First-principles data

* Ga$_{2}$Al$_{2}$AsSb$_{3}$ (#25), neutral aluminum-site vacancy, 32-atom cell, from the pure elements: PET-OMat-S (machine-learned potential) E$_{form}$ 2.38 eV
* Pd$_{7}$Ni (#225), neutral palladium-site vacancy (next to 2 Ni and 10 Pd), 32-atom cell, Ni-rich: DFT (PBEsol) E$_{form}$ 1.50 eV
* Y$_{2}$GaSi$_{2}$ (#127), neutral hydrogen at an interstitial site, 30-atom cell, from the pure elements: DFT-LDA (remark: doubtful: it includes the strain energy of another functional's geometry) E$_{form}$ -0.08 eV
* GeSi$_{7}$C$_{2}$ (#160), neutral carbon self-interstitial, 30-atom cell, from the pure elements: r2SCAN meta-GGA E$_{form}$ 2.43 eV
* Zr$_{2}$Ta$_{2}$AlC$_{3}$ (#156), neutral aluminum-on-tantalum antisite (site 4 of 4), 48-atom cell, from the pure elements: HSE06 hybrid DFT (remark: doubtful: it includes the strain energy of another functional's geometry) E$_{form}$ 2.78 eV
* CdZnO$_{2}$ (#160), neutral zinc-on-cadmium antisite (site 2 of 2), 32-atom cell, from the pure elements: r2SCAN+rVV10 E$_{form}$ -0.99 eV
* Mg$_{2}$HgZnTe$_{4}$ (#156), neutral magnesium-site vacancy (site 2 of 2), 32-atom cell, from the pure elements: SevenNet-l3i5 (machine-learned potential) E$_{form}$ 2.27 eV
* Sc$_{3}$Zr$_{5}$N$_{8}$ (#166), neutral zirconium-site vacancy (site 2 of 3), 32-atom cell, from the pure elements: r2SCAN+SOC E$_{form}$ 3.72 eV
* 2H-niobium(IV) telluride, neutral tellurium-on-niobium antisite, 24-atom cell, Te-rich: optB88-vdW (remark: doubtful: it includes the strain energy of another functional's geometry) E$_{form}$ 2.00 eV
* ZrV$_{4}$W (#216), neutral zirconium-on-tungsten antisite, 24-atom cell, from the pure elements: HSE06 hybrid DFT (remark: doubtful: it includes the strain energy of another functional's geometry) E$_{form}$ 0.85 eV
* In$_{4}$SnO$_{8}$ (#12), neutral indium-site vacancy (4-fold site), 26-atom cell, from the pure elements: DFT (PBEsol) E$_{form}$ 8.92 eV
* Y$_{3}$TaPt$_{12}$ (#123), neutral tantalum-on-yttrium antisite (site 2 of 2), 32-atom cell, from the pure elements: r2SCAN meta-GGA E$_{form}$ 1.40 eV
* Zr$_{4}$Co$_{7}$Ge$_{6}$ (#229), neutral germanium-site vacancy, 34-atom cell, from the pure elements: PET-OMat-S (machine-learned potential) E$_{form}$ 2.75 eV
* MgY$_{2}$S$_{4}$ (#36), neutral yttrium-on-magnesium antisite, 28-atom cell, from the pure elements: DFT (PBEsol) E$_{form}$ -1.45 eV
* Zr3TiN4 (Cmmm), neutral Zr vacancy (site 1 of 2), 32-atom cell, from the pure elements: OFR2 (remark: doubtful: it includes the strain energy of another functional's geometry) E$_{form}$ 2.42 eV
* Ti$_{5}$Zn$_{2}$Ga$_{5}$ (#12), neutral zinc-site vacancy, 36-atom cell, from the pure elements: r2SCAN meta-GGA E$_{form}$ 1.29 eV
* SnGe$_{3}$Si (#1), neutral germanium-site vacancy (next to 4 Sn), 30-atom cell, from the pure elements: HSE06 hybrid DFT (remark: doubtful: it includes the strain energy of another functional's geometry) E$_{form}$ 1.38 eV
* TaNb$_{2}$MoCo$_{12}$ (#107), neutral cobalt-site vacancy (site 2 of 4), 32-atom cell, from the pure elements: r2SCAN meta-GGA E$_{form}$ 1.84 eV
* Sn3GeSi2 (Cm), neutral Sn-on-Ge antisite, 36-atom cell, from the pure elements: PET-OMAD-S (machine-learned potential) E$_{form}$ 0.10 eV
* Ba$_{2}$LaCo$_{2}$TaO$_{8}$ (#123), neutral oxygen-site vacancy (next to 2 Co), 28-atom cell, from the pure elements: DFT (PBEsol) E$_{form}$ 3.97 eV
* SnZrNb2S8 (P2/m), neutral Nb interstitial, 24-atom cell, from the pure elements: SG4 (remark: doubtful: it includes the strain energy of another functional's geometry) E$_{form}$ -1.85 eV
* LaIrCoP$_{2}$ (#119), neutral carbon at an interstitial site, 25-atom cell, from the pure elements: DFT (PBEsol) E$_{form}$ 0.55 eV
* LaIr$_{3}$Zn$_{2}$ (#191), neutral iridium-site vacancy, 36-atom cell, from the pure elements: r2SCAN meta-GGA E$_{form}$ 1.16 eV
* BaPd$_{2}$Bi$_{3}$ (#166), neutral hydrogen at an interstitial site, 24-atom cell, from the pure elements: DFT (PBEsol) E$_{form}$ 1.16 eV